With r²SCAN, we obtain for Zr6CoPt2 (Amm2) a ħω_p (intraband, unscreened) of 2.62 eV, an unscreened plasma energy (minimum over polarisation directions) of 1.80 eV, an energy of the lowest plasmon mode of 14.71 eV, a LSPR quality factor −ε′/ε″ (λ = 633 nm) of 0.07, a solar absorptance of an opaque sample of 38 % and a visible light transmission (VLT) through a 10 nm film of 21 %.
Calculations on tetragonal La₃YSn₁₂ (No. 123) with r²SCAN yield a ħω_p (intraband, unscreened) of 6.59 eV, an unscreened plasma energy (minimum over polarisation directions) of 6.50 eV, an energy of the lowest plasmon mode of 13.53 eV, a LSPR quality factor −ε′/ε″ (λ = 633 nm) of 0.67, a solar absorptance of an opaque sample of 25 % and a visible light transmission (VLT) through a 10 nm film of 18 %.
With r²SCAN+rVV10, we obtain for cubic Ba₃BiI₃ (No. 221) a shortest Ba–Bi bond length of 3.51 angstrom and a shortest Ba–I bond length of 3.51 angstrom.
With r²SCAN, we obtain for cubic ScZrIrCu (No. 216) a ħω_p (intraband, unscreened) of 4.10 eV, an energy of the lowest plasmon mode of 14.13 eV, a LSPR quality factor −ε′/ε″ (λ = 633 nm) of 0.07, a solar absorptance of an opaque sample of 45 %, a visible light transmission (VLT) through a 10 nm film of 38 % and an average imaginary part of the interband relative permittivity (800–2500 nm) of 35.
With r²SCAN+rVV10, we obtain for rhombohedral C₁₂H₂₄INaO₆ (No. 148) a hole effective mass m_h* in the (001) plane of 19 m_e and a c-axis hole effective mass of 45 m_e.
Calculations on orthorhombic Pd₂Pt₂Cu (No. 71) with r²SCAN yield a hydrostatic bulk modulus of 211 GPa.
Calculations on orthorhombic Ti₆CrRu₅ (No. 71) with r²SCAN yield a ρλ along the worst axis of 15.7 ×10⁻¹⁶ Ω m² and a spin polarization of the current of 17 %.
Calculations on triclinic C₁₄H₁₂CdN₄O₂S₂ (No. 2) with r²SCAN+rVV10 yield a mean Bader basin volume V_Bader of Cd of 16.0 Å^3, a mean Bader basin volume V_Bader of C of 10.1 Å^3, a mean Bader basin volume V_Bader of O of 14.0 Å^3, a mean Bader basin volume V_Bader of N of 17.0 Å^3, a mean Bader basin volume V_Bader of H of 6.1 Å^3 and a mean Bader basin volume V_Bader of S of 31.1 Å^3.
With r²SCAN+rVV10, we obtain for triclinic C₅H₆AuCl₂N₁₁ (No. 2) a mean Bader basin volume V_Bader of Au of 19.5 Å^3, a mean Bader basin volume V_Bader of C of 8.4 Å^3, a mean Bader basin volume V_Bader of N of 13.8 Å^3, a mean Bader basin volume V_Bader of H of 5.9 Å^3 and a mean Bader basin volume V_Bader of Cl of 27.4 Å^3.
Calculations on rhombohedral Rb₃Pa₃HfSe₈ (No. 166) with r²SCAN+rVV10 yield a mean Bader basin volume V_Bader of Rb of 28.2 Å^3, a mean Bader basin volume V_Bader of Pa of 22.6 Å^3, a mean Bader basin volume V_Bader of Hf of 14.1 Å^3 and a mean Bader basin volume V_Bader of Se of 35.8 Å^3.
With r²SCAN+rVV10, we obtain for hexagonal La₂PtSe (No. 194) a mean Bader basin volume V_Bader of La of 22.8 Å^3, a mean Bader basin volume V_Bader of Pt of 33.5 Å^3 and a mean Bader basin volume V_Bader of Se of 34.7 Å^3.
With r²SCAN+rVV10, we obtain for AlBr3 (P21/c) an average electron effective mass of 0.42 m_e.
Calculations on orthorhombic La₃AgO (No. 62) with r²SCAN+rVV10 yield a ρλ along the worst axis of 37.0 ×10⁻¹⁶ Ω m².
With r²SCAN, we obtain for KLiU2S5 (I4/mcm) an average electron effective mass of 9.70 m_e.
With r²SCAN, we obtain for triclinic La₃OsO₈ (No. 2) a hull distance of 0.0 meV per atom, a cohesion energy of 6.37 eV/atom, a calculated density of 7.28 g cm⁻³ and a formation energy per atom including spin-orbit coupling of -2.823 eV/atom.
Calculations on trigonal Sc₃As₂P (No. 164) with r²SCAN yield a K_0 of 95 GPa.